compound & case & theory & remark & stable charge state q for any E_F in the a-InGa₃Zn₂O₈ gap [e] \\
\hline
an O vacancy near the interface of amorphous HfO2 on amorphous InGa3Zn2O8 & 2.0 Å into the amorphous HfO2 from interface 2, at a site bonded to 3 Hf & DFT-HSE06 & one site in one model; shallow levels aren't counted; a lower structure may be missing & 2 \\